Calculated properties

Task: estimate the MACE-MPA-0 (machine-learned potential) result for stishovite (SiO2).
Answer: energy difference ΔE with respect to the Cc phase 205.5 meV per atom

Q: What does DFT (r2SCAN) give for LiAsSe2 (space group P4/mmm, tetragonal)?
A: The energy difference ΔE with respect to the Cc phase is 136.3 meV per atom and the average Fermi velocity is 3.615 10⁵ m/s.

Q: What does GFN1-xTB (tight binding) give for zinc-blende SiGe?
A: The energy difference ΔE with respect to the Cc phase is 13.31 meV per atom.

Q: What does DFT-LDA give for Au2GeS3 (space group Fdd2, orthorhombic) (remark: doubtful: it includes the strain energy of another functional's geometry)?
A: The energy difference ΔE with respect to the Cc phase is -26.62 meV per atom.